Computed values

tetragonal SrRhSn (space group P4/nmm, #129), (100) face, 13.4 Å thin film / r²SCAN / E$_{surf}$ 0.7 J m⁻²
hexagonal TiPtSi (space group P6$_{3}$mc, #186), Zn incorporated on the Pt sublattice (ZnPt), on 1 of 12 sublattice sites / r2SCAN+SOC / density of states N(E) averaged over approximately E$_{F}$ ± 0.4 eV 0.410 states/eV per atom
Hf$_{2}$TaSe$_{6}$, neutral vacancy on the Se sublattice (VSe) (next to 3 Hf) in a sheet, 27 atoms per supercell / vdW-DF-cx (remark: doubtful) / density of states N(E) averaged over approximately E$_{F}$ ± 0.4 eV 0.393 states/eV per atom
monoclinic V$_{3}$WCr (space group C2/m, #12) / r2SCAN+rVV10 / density of states N(E) averaged over approximately E$_{F}$ ± 0.2 eV 1.015 states/eV per atom
PdCu4Zn5 (space group P4/mmm) / r²SCAN / density of states N(E) averaged over approximately E$_{F}$ ± 0.2 eV 0.278 states/eV per atom
tetragonal TaMoN (space group P4/nmm, #129), Na incorporated on the Mo sublattice (NaMo), on 1 of 8 sublattice sites / HSE / substitution energy E$_{sub}$ 4.4 eV
monoclinic CaCdC$_{4}$N$_{4}$S$_{4}$ (space group C2, #5) / TASK / computed energy band gap 4.0 eV
tetragonal Ca$_{3}$Ni$_{4}$Cu$_{4}$ (space group I$\bar{4}$2m, #121), Fe incorporated on the Cu sublattice (FeCu), on 1 of 12 sublattice sites / GGA-PBEsol / density of states N(E) averaged over approximately E$_{F}$ ± 0.4 eV 0.588 states/eV per atom / spin polarization near the Fermi level -20.12 % / net μ$_{spin}$ per cell 3.856 μ_B / largest single-site spin moment (m$_{max}$) 2.720 μ_B